Calculated properties

cleavage of the Si–H bond in the SiGe cluster model SiH(GeH3)F-H by aqueous F⁻, explicit solvation by 3 further H2O, 1 mol dm⁻³ etchant, by an associative mechanism by ωB97M-V/C-PCM//B3LYP-D4 (remark: this method missed its lab check; the change with temperature is unreliable) => log10 of the Eyring rate constant per bond (s⁻¹) at 80 °C and 1 M etchant -2.3
aqueous cleavage of the Si-O bond of SiH(OSiH3)2-OSiH3 (a cluster model of hydrogen silsesquioxane) by acid hydrolysis with H3O⁺, explicit solvation by 3 further H2O, 1 mol dm⁻³ etchant, by an associative mechanism by r2SCAN-D4/SMD//B3LYP-D4 (remark: this method missed its lab check; the change with temperature is unreliable; probably too high, as the hydronium must stay beside the bond) => log10 of the Eyring rate constant per bond (s⁻¹) at 80 °C and 1 M etchant -1.5, log10 of the Eyring rate constant per bond (s⁻¹) at 160 °C and 1 M etchant -0.8
Si–O bond cleavage by H3PO4 in the low-k organosilicate cluster model Si(CH3)3-OSiH3 in aqueous solution, adduct-free direct pathway, 1 M etchant, 3 added explicit waters by r2SCAN-D4/SMD//B3LYP-D4 (remark: this method missed its lab check; the change with temperature is unreliable) => log10 of the Eyring rate constant per bond (s⁻¹) at 80 °C and 1 M etchant -4.1, log10 of the Eyring rate constant per bond (s⁻¹) at 160 °C and 1 M etchant -2.7
the aqueous cleavage of the Si-O bond of Si(OH)2F-OSiH3 (a cluster model of SiO2) by NH2O⁻, 3 further explicit waters, etchant at 1 mol/L, associative path by ωB97M-V/C-PCM//B3LYP-D4 (remark: this method missed its lab check; the change with temperature is unreliable) => log10 of the Eyring rate constant per bond (s⁻¹) at 80 °C and 1 M etchant 3.4